DFT results

Tl₂HSI in P4mm by GGA-PBEsol => hole mass (harmonic mean over directions) 0.323 m_e